Calculated properties

r2SCAN run on NaY11Zr3TcO24 (P1, no. 1) finished: Young's modulus = 151 GPa